We ran vdW-DF3-opt2 on Cd₄ZnSeTe₄ in R3m and found that its computed band gap is 0.27 eV.